Calculated properties

| Formula | Case | Method | Remark | Result |
|---|---|---|---|---|
| amorphous In-Ga-Zn-O (In:Ga:Zn = 1:1:2) | In atom (with a share of the trapped electrons; neighbours O at 2.15, 2.24, 2.25 and 2.37 Å; nearest metal Ga at 2.76 Å; 2.87 Å from the defect) at interstitial H (charge -1; as a hydroxyl; nearest metals Zn at 2.4 Å, In at 2.6 Å, In at 2.7 Å, Ga at 2.9 Å and Zn at 2.9 Å) | r2SCAN | a learned potential made the glass; it may ionize in a larger cell; metals trap two of the electrons, and in HSE06 such forms are almost never as stable as charge +1; includes a lasting rearrangement of the glass | change in s-orbital occupation in the atomic sphere relative to the same atom in the defect-free structure 0.17 |
| Si₂₈B₆P₄O₇₅ glass (a borophosphosilicate with Si, B and P in the atomic proportions 14:3:2) | reaction P-O + CH3OH → P-OCH3 + H-O of one molecule with one P-O bond, at one 1.58 Å bond picked for a low transition state, with the attacked P bonded to 4 O, and the leaving O to 1 P and 1 Si at an angle of 137° to the bond | r2SCAN+rVV10 | not checked against measurements; the glass is a bond-switching model | pre-reaction complex (PRC) formation energy from the free gas molecule and the empty glass host -0.67 eV |
| initially bare anatase TiO₂(001) surface at an adsorbed HF coverage of 1.6 nm⁻² | removal of one surface atom as H2O(g), 1.28 nm² cell | RPBE//r2SCAN+rVV10 | not checked against measurements; a rebuilt layer, which a real surface needn't reach; an upper bound; the starting surface has a lower form | lowest-energy removal cost among the sites examined, any ligands taken off the surface 2.07 eV |
| gaseous Pt(allyl)2 | name: bis(allyl)platinum | binary-encounter-Bethe (BEB) theory on G0W0 levels//ωB97X-D3(BJ) | not checked against measurements | total electron ionization cross section at 8 eV 0.0391 Å²; total electron ionization cross section at 10 eV 0.995 Å²; total electron ionization cross section at 12 eV 2.58 Å²; total electron ionization cross section at 15 eV 5.57 Å²; total electron ionization cross section at 20 eV 10.9 Å²; total electron ionization cross section at 30 eV 18.2 Å² |
| pristine GaN(101̄0) | ordered monolayer of the carboxylic acid C12H24O2 (R-COOH → RCOO* + H*, R = undecyl, H* on a surface anion), 2.43 molecules per nm², 2 per cell | optB88-vdW on rev-vdW-DF2 geometries | not checked against measurements | ΔE_rxn per molecule (vs uncoated surface + gas, negative if favourable) -4.64 eV |
| SiN(C(CH3)(NCH3))(CH3) adsorbed on Co/Si-terminated CoSi2(110) | - | r2SCAN+rVV10//rev-vdW-DF2 | the same calculation in rev-vdW-DF2 missed its lab check | formation energy referenced to gas-phase CH₄, NH₃, SiH₄ and H₂ 2.62 eV |
| a-InGaZnO₄ terminated by OH at an areal density of 6.9 nm⁻² | band of the bend of OH bonded to Ga and In (the lower in wavenumber of 2 such; one mode per cell) at the reacting site before the step O-MoO2Cl* + H2O → O-MoO2(OH)* + HCl (earlier: MoO2Cl2 binds at O-H and loses Cl as HCl), 1.2 nm² cell | PBEsol | not checked against measurements; one small patch, and a learned potential made the glass; rough, from few k-points | in-plane IR intensity per cell (x + y) 47 km/mol |
| hydrogen transfer from adsorbed SiHI to the Si-terminated HfSi(210) surface (b < c < a setting) to form adsorbed SiI | - | harmonic transition-state theory on rev-vdW-DF2 | this method missed its lab check on barriers | log10 of the forward rate constant in s⁻¹ at 200 °C 8.4; log10 of the forward rate constant in s⁻¹ at 300 °C 9.3; log10 of the forward rate constant in s⁻¹ at 400 °C 9.9; common logarithm of the rate constant of the back reaction in s⁻¹ per site, at 300 °C and unit coverages 11.3 |